Within DFT (PBEsol), a tungsten-for-tantalum substitution (WTa) (next to 6 Nb and 2 Ta) in ordered Ta0.1875Nb0.8125 (Amm2) (1 in every 6 substituted) is found to have a density of states within about 0.4 eV of the Fermi level of 1.349 states/eV per atom.